Computed values

Within HSE06, substitutional Zn on the Ga site at the Pt(001)/GaAs(001) interface (2D concentration of 1.56×10¹⁴ atoms per cm²) (remark: a coarse k-mesh; an idealized interface; the same calculation in r2SCAN failed its lab check on Si and Ge) is found to have a shift of the electron barrier (doped less clean) of 0.37 eV.